DFT results

r2SCAN run on MgAuZn2 (#59) finished: formation energy from the elements = -0.29 eV atom⁻¹
r2SCAN+rVV10 run on Ba2MnTeSe2 (#62) finished: hole effective mass along the c axis = 0.60 m_0, mh* along a = 1.4 m_0, mh* along b = 2.3 m_0
r2SCAN run on Au5Ga2Bi2 (#2) finished: average QTAIM charge of Au = -0.51 e, average QTAIM charge of Ga = 0.72 e, average QTAIM charge of Bi = 0.57 e
r2SCAN shifted to the HSE06 gap run on YSF (P63/mmc) finished: refractive index in the long-wavelength limit = 2.08, ε_inf = 4.34, index of refraction n for 589 nm light = 2.16, long-wavelength refractive-index anisotropy = 0.074, birefringence at a wavelength of 589 nm = 0.082, Vd = 19
r2SCAN run on Sm3Ga5O12 garnet finished: mean Bader atomic volume of samarium = 14.5 Å3, mean Bader atomic volume of gallium = 8.1 Å3, mean Bader atomic volume of oxygen = 13.0 Å3
r2SCAN run on ZrNiP (#194) finished: ρ × λ (worst axis) = 13.9 ×10⁻¹⁶ Ω m²
r2SCAN run on BaBiO3 (#148) finished: Ba 5p electron count per atom (filled states) = 5.9, occupied Ba 5p band center relative to the Fermi level = -12.25 eV, Bi 6s electron count per atom (filled states) = 1.5, occupied Bi 6s band center relative to the Fermi level = -9.29 eV, Bi 6p electron count per atom (filled states) = 1.2, occupied Bi 6p band center relative to the Fermi level = -4.79 eV
r2SCAN+rVV10 run on La4SbTe7 (#115) finished: plasma frequency = 4.68 eV, square root of the mean-square Fermi velocity = 12.8 ×10⁵ m/s, ρλ = 29.6 ×10⁻¹⁶ Ω m², smallest principal plasma frequency = 0.20 eV, maximum Drude plasma frequency = 5.72 eV, product of bulk resistivity and mean free path (ρ0λ) along the optimal axis = 19.8 ×10⁻¹⁶ Ω m²